Simulation summary

crystal & symmetry & method & DOS near E$_F$ (about ±0.4 eV) [states/eV per atom] \\
\hline
Pt$_3$YP & P4mm & DFT-HSE06 & 0.369 \\